| Compound | System | Functional | Remark | Result |
|---|---|---|---|---|
| H-Ge(110) surface with each top Ge atom singly terminated | etch step (*Ge)(*GeH)2Ge(OCH3) + H2O(g) → (*Ge)(*GeH)Ge(OCH3)(OH) + *GeH2 (H2O breaking the Ge-Ge chain bond), 1.36 nm² slab model | HSE06-D3(BJ)//r²SCAN+rVV10 with a ωB97M-V cluster correction | r2SCAN+rVV10 missed its lab check on barriers | E_act (adsorbed reactants → TS) 2.20 eV; transition-state energy minus the sum of the isolated reactant energies 1.96 eV; reverse barrier 1.06 eV; ΔE‡_overall (maximum of E_j − E_i with state j after state i) 2.20 eV |
| hydroxylated α-cristobalite SiO2(101) with 4.9 single silanols per nm² | reaction O-Y(C5H5)2* + O3 → O-Y(C5H5)(C5H5O3)* (oxidant's insertion; following O-H* + YCp3 → O-Y(C5H5)2* + CpH; the grafted Y is bonded to one O and one OH of the surface), lateral cell area of 1.63 nm² | HSE06-D3(BJ)//r²SCAN+rVV10 | not checked against measurements; its electronic state is in doubt; one determinant describes ozone poorly | barrier height referenced to the adsorbed state 0.21 eV |
| β-Si3N4(0001) slab capped with 6.0 NH2/nm² and 6.0 NH/nm² | etch step (*N)2(*NH)SiF + HF(g) → (*N)2SiF2···*NH2 (HF adding across the Si-N back bond (to *NH); biaxially strained by -4%), 1.38 nm² slab model | RPBE//r²SCAN+rVV10 | r2SCAN+rVV10 missed its lab check on barriers; a lower path may exist | E_act (adsorbed reactants → TS) 1.98 eV |
| Al(111) surface, no adsorbates or surface termination groups | reaction Ta(NMe2)5 → Ta(NMe2)4* + NMe2* (dissociative adsorption), lateral cell area of 1.10 nm² | rev-vdW-DF2//r²SCAN+rVV10 | r2SCAN+rVV10 missed its lab check on barriers; a lower path may exist; the saddle may be that of another motion | barrier height referenced to the adsorbed state 0.77 eV; ΔE‡ measured from the infinitely separated reactants -0.07 eV; overall barrier height, largest energy difference between any state and a later, higher one 0.77 eV |
| GaN(0001) with 0.75 ML OH and 0.25 ML H2O on the uppermost Ga atoms (ML per top Ga) | reaction O-H* + Si2Cl6 → O-Si(SiCl3)Cl2* + HCl (first ligand exchange; SiCl3 = trichlorosilyl), lateral cell area of 1.05 nm² | RPBE//r²SCAN+rVV10 | r2SCAN+rVV10 missed its lab check on barriers; a more strongly bound state lies off this path; other bonds change too; the polar slab has an unscreened field | barrier height referenced to the adsorbed state 0.07 eV |
| Si0.5Ge0.5(100) with OH-terminated Si and H-terminated Ge on every dimer, on alternate sides of the row | reaction O-H* + InMe3 → O-InMe2* + CH4 (first ligand exchange), lateral cell area of 1.22 nm² | r²SCAN+rVV10 | this method missed its lab check on barriers; one random arrangement of the alloy | barrier height referenced to the adsorbed state 0.73 eV; ΔE‡ measured from the infinitely separated reactants -0.33 eV; reverse barrier from the adsorbed products 1.37 eV |
| F-Si(110) surface with each top Si atom singly terminated | etch step (*Si)SiF3 + H2O(g) → *SiH + SiF3(OH)(g) (H2O breaking the last Si-Si back bond; once the site has reacted with 2 F2), 1.25 nm² slab model | r²SCAN+rVV10 | this method missed its lab check on barriers | E_act (adsorbed reactants → TS) 0.85 eV; transition-state energy minus the sum of the isolated reactant energies 0.60 eV |
| otherwise H-covered diamond(111) | reaction SiH2(g) → SiH2* (addition to dangling bonds; the Si atom bridges the two sites) at two neighbouring top atoms (bare C and bare C), 0.88 nm² cell | HSE06-D3(BJ)//r²SCAN+rVV10 | r2SCAN+rVV10 missed its lab check on barriers; a lower path may exist; a spin crossing wasn't calculated | barrier height referenced to the adsorbed state 0.11 eV; reverse barrier 1.58 eV |
| HfF4(100) | ligand transfer F* + SiCl4 → Cl* + SiFCl3, which hands Cl to a top Hf atom (originally bonded to 6 F; already with 2 Cl in place of as many F), 1.52 nm² cell | RPBE//r²SCAN+rVV10 | r2SCAN+rVV10 missed its lab check on barriers | E(TS) − E(adsorbed state) 2.15 eV; relative energy of the transition state, with the separated reactants as zero 2.43 eV; effective activation energy E_a,eff (largest uphill climb from any state to a later one, desorption included) 2.43 eV |
| fluorinated β-Ga2O3(010), with 2.9 terminal F and 8.7 bridging F per nm² | etch step HCl(g) → Cl (on 1 Ga) + H (on 1 O) (HCl splitting its H-Cl bond, starting over Ga and O), 1.37 nm² cell | HSE06-D3(BJ)//r²SCAN+rVV10 | not checked against measurements; the surface is metastable, as it has a lower form | E_act (adsorbed reactants → TS) 0.52 eV; transition-state energy minus the sum of the isolated reactant energies -0.10 eV; reverse barrier 0.54 eV |
| InP(110) clean surface | reaction GaCl3(g) → GaCl2* + Cl* (dissociative adsorption; GaCl2 goes to the P atom and Cl to the In atom) at two bonded surface atoms (bare In and bare P), lateral cell area of 1.47 nm² | rev-vdW-DF2//r²SCAN+rVV10 | r2SCAN+rVV10 missed its lab check on barriers | barrier height referenced to the adsorbed state 0.78 eV; ΔE‡ measured from the infinitely separated reactants -1.47 eV; reverse barrier 0.23 eV |
| H-passivated InN(0001), except at the reaction site | reaction C2H5* + H* → C2H6(g) (recombinative desorption) at two neighbouring top atoms (In-C2H5 and In-H), three-quarters of the surface atoms H-terminated, A = 1.30 nm² per cell | HSE06-D3(BJ)//r²SCAN+rVV10 | r2SCAN+rVV10 missed its lab check on barriers | forward activation energy 1.87 eV |
| bare GaP(110) | etch step CHF3(g) → CHF2 (on 1 P) + F (on 1 Ga) (CHF3 breaking its C-F bond), 1.25 nm² cell | ωB97M-V//r²SCAN+rVV10 | not checked against measurements | E(TS) − E(adsorbed state) 1.48 eV; relative energy of the transition state, with the separated reactants as zero 1.14 eV; reverse barrier 2.10 eV; maximum energy climb along the reaction path, from any state to a later one 1.48 eV |
| AlN(10-10) clean surface | reaction SiH3(NiPr2) → SiH3* + NiPr2* (dissociative adsorption), lateral cell area of 0.93 nm² | RPBE//r²SCAN+rVV10 | r2SCAN+rVV10 missed its lab check on barriers; a barrierless path may exist; a lower path may exist | barrier height referenced to the adsorbed state 0.45 eV; ΔE‡ measured from the infinitely separated reactants 0.68 eV; reverse barrier 1.05 eV; overall barrier height, largest energy difference between any state and a later, higher one 0.68 eV |
| LaAlO3 with an amorphous structure | reaction Al-O + CH3OH → Al-OCH3 + H-O of one molecule with one Al-O bond, at one 1.72 Å bond between the attacked Al (bonded to 4 O) and the leaving O (bonded to 1 Al and 2 La, at 103° and 143° to the bond), selected for its low transition state | r²SCAN+rVV10 | barely checked against measurements; a learned potential made the glass; other bonds change too; probably about 0.2 eV too low, to judge by coupled cluster on molecules; the search is unsure in glasses with a metal; includes the molecule's move from another atom, where it may react more easily; the attacked bond doesn't fully break; a higher saddle may lie on the way | activation energy relative to the molecule's lowest-energy state next to the bond 0.54 eV |
| hydroxylated rutile SnO2(110), with 4.7 terminal OH and 4.7 bridging OH per nm² | reaction O-H* + InMe2(dmp) → O-InMe(dmp)* + CH4 (first ligand exchange; dmp = 3-dimethylaminopropyl), 1.29 nm² cell | RPBE//r²SCAN+rVV10 | r2SCAN+rVV10 missed its lab check on barriers; a barrierless path may exist; a higher saddle may lie on the way; other bonds change too; sensitive to the slab's thickness | barrier height referenced to the adsorbed state 0.81 eV; ΔE‡ measured from the infinitely separated reactants 1.23 eV; reverse barrier from the adsorbed products 1.85 eV; maximum uphill energy along the full pathway through desorption, from any state to any later one 1.23 eV |
| bare NiO(100) | etch step SOCl2(g) → Cl (on 1 Ni) + SOCl (on 2 Ni and 1 O), with the surface's Ni-O parted (SOCl2 breaking its S-Cl bond), 1.38 nm² cell | rev-vdW-DF2//r²SCAN+rVV10 | not checked against measurements; no Hubbard U; the path starts from an adduct; the saddle covers only a later part of the step; the saddle may be that of another motion | activation energy referenced to the starting configuration of the path 0.47 eV; relative energy of the transition state, with the separated reactants as zero -1.49 eV |
| otherwise clean AlSb(110) | reaction H2(g) + CH3* → H* + CH4(g) (exchange with a surface group; the molecule's H atom bonds to the surface group's C atom, and the rest of the molecule stays on the surface) at a surface Al atom, a neighbouring Sb bears H, 1.61 nm² cell | HSE06-D3(BJ)//r²SCAN+rVV10 | not checked against measurements | barrier height referenced to the adsorbed state 1.32 eV; ΔE‡ measured from the infinitely separated reactants 1.18 eV; reverse barrier from the adsorbed products 1.33 eV; maximum uphill energy along the full pathway through desorption, from any state to any later one 1.32 eV |
| clean m-HfO2(-111) | reaction SiH3(NSi2H6) → SiH3* + NSi2H6* (dissociative adsorption), lateral cell size 1.31 nm² | HSE06-D3(BJ)//r²SCAN+rVV10 | r2SCAN+rVV10 missed its lab check on barriers; a higher saddle may lie on the way | E_act (adsorbed reactants → TS) 0.27 eV; energy of the activated complex with the isolated reactants taken as zero -1.80 eV; reverse barrier 0.75 eV; largest energy rise from any state to any later state along the reaction coordinate 0.27 eV |
| clean InAs(001)-β2(2×4) | reaction PH3(g) → PH2* + H* (dissociative adsorption; PH2 goes to the In atom and H to the As atom) at a threefold atom at the trench's edge and the dimer atom that it bears (bare In and bare As), lateral cell area of 2.96 nm² | HSE06-D3(BJ)//r²SCAN+rVV10 | r2SCAN+rVV10 missed its lab check on barriers | barrier height referenced to the adsorbed state 1.24 eV; ΔE‡ measured from the infinitely separated reactants 0.45 eV; reverse barrier 1.21 eV |
| clean m-ZrO2(-111) | reaction ZnEt2 → ZnEt* + Et* (dissociative adsorption), lateral cell size 1.33 nm² | RPBE//r²SCAN+rVV10 | r2SCAN+rVV10 missed its lab check on barriers; a lower path may exist; the saddle may be that of another motion | E_act (adsorbed reactants → TS) 0.38 eV; energy of the activated complex with the isolated reactants taken as zero 0.91 eV; reverse barrier 0.07 eV; largest energy rise from any state to any later state along the reaction coordinate 0.91 eV |
| amorphous-state AlOF | ligand transfer F* + Al(C2H5)3 → C2H5* + AlF(C2H5)2, which hands C2H5 to a top Al atom (originally bonded to 4 F and 2 O), A = 1.39 nm² per surface cell | r²SCAN+rVV10 | this method missed its lab check on barriers; a higher saddle may lie on the way; a lower path may exist; one site of one small amorphous model; the saddle may be that of another motion; the starting site has a lower form | E(TS) − E(adsorbed state) 1.41 eV; relative energy of the transition state, with the separated reactants as zero -0.05 eV; reverse barrier from the adsorbed products 1.39 eV |
| LiF (100) surface | ligand transfer F* + Ga(CH3)3 → CH3* + GaF(CH3)2, which hands CH3 to a top Li atom (originally bonded to 5 F), A = 1.18 nm² per surface cell | r²SCAN+rVV10 | this method missed its lab check on barriers; no saddle was found; the ligand ends on another atom | E(TS) − E(adsorbed state) 3.03 eV |
| α-Al2O3(0001) slab with a fluorinated surface holding 10.2 F per nm² | ligand transfer F* + BCl3 → Cl* + BFCl2, which hands Cl to a top Al atom (originally bonded to 2 O and 2 F; already with 1 Cl in place of as many F), A = 1.37 nm² per surface cell | ωB97M-V//r²SCAN+rVV10 | r2SCAN+rVV10 missed its lab check on barriers; a lower path may exist; the saddle may be that of another motion; the starting surface has a lower form | E(TS) − E(adsorbed state) 2.46 eV; relative energy of the transition state, with the separated reactants as zero 1.94 eV; reverse barrier from the adsorbed products 1.67 eV; effective activation energy E_a,eff (largest uphill climb from any state to a later one, desorption included) 2.46 eV |